Calculated properties

We ran ωB97M-V/SMD//B3LYP-D4 on H3PO4 attack on a Ga(OH)2(H2O)-NHGa(OH)2(H2O) cluster representing GaN with Ga–N bond rupture in aqueous medium (with 3 extra explicit water molecules and 1 M etchant, route where the new group first attaches to the metal) (remark: this method missed its lab check; no saddle was found, so a constrained structure stands in for it; includes the metal's uptake of water; the metal may hold too few waters; forms with a further bridge, which can be much lower, were left out) and found that its electronic energy of the first transition state relative to the separated reactants (Ga-O forms) is -77.3 kJ/mol.
When Si-H bond cleavage in SiH(GeH3)F-H (a cluster model of SiGe) by F⁻ in aqueous solution (plus 3 explicit H2O, etchant conc. 1 M, proceeding associatively) is calculated with ωB97M-V/SMD//B3LYP-D4 (remark: this method missed its lab check; no saddle was found, so a constrained structure stands in for it), the electronic energy of the first transition state relative to the separated reactants (Si-F forms) is -24.7 kJ/mol.
When the cleavage of the SiHF-Si backbond by F⁻ in water on an edge of the H-capped Si10 cage model of Si(100) (plus 3 explicit H2O, etchant conc. 1 M, proceeding associatively) is calculated with ωB97M-V/SMD//B3LYP-D4 (remark: this method missed its lab check; no saddle was found, so a constrained structure stands in for it), the electronic energy of the first transition state relative to the separated reactants (Si-F forms) is -30.5 kJ/mol and the electronic energy of the second transition state relative to the separated reactants (Si-Si breaks) is -30.6 kJ/mol.
When aqueous-phase scission of the germanium–silicon bond in GeF3-SiH3 (a molecular model for SiGe) by the OH⁻ ion (plus 3 explicit H2O, etchant conc. 1 M, proceeding associatively) is calculated with ωB97M-V/SMD//B3LYP-D4 (remark: this method missed its lab check; no saddle was found, so a constrained structure stands in for it), the electronic energy of the first transition state relative to the separated reactants (Ge-O forms and H transfer) is -28.7 kJ/mol.